Simulation summary

| Formula | Case | Method | Mean distance from Al to 2 O neighbours (for the defect's Al) [Å] |
|---|---|---|---|
| bixbyite yttrium oxide | Al-vacancy pair (Al_Y–V_O), defect charge -2, C1 point symmetry | HSE06 at r²SCAN's lattice | 1.835 |